At the MACE-MPA-0+D3(BJ) (machine-learned potential) level, Zr2Sn3S10 [P-3m1] (remark: without LO-TO splitting) shows a highest optical phonon frequency at Γ of 348 1/cm.
At the MACE-MPA-0 (machine-learned potential) level, TaPd2Pt [P4/mmm] (on the lattice of VPd2Pt) (remark: without LO-TO splitting) shows a highest optical phonon frequency at Γ of 228 1/cm.
According to MACE-MPA-0 (machine-learned potential), Hg3S2Se [Immm] (remark: without LO-TO splitting) has a highest optical phonon frequency at Γ of 196 1/cm.
According to HSE06, La2PdCu [P4/mmm] (remark: without LO-TO splitting) has a highest optical phonon frequency at Γ of 117 1/cm.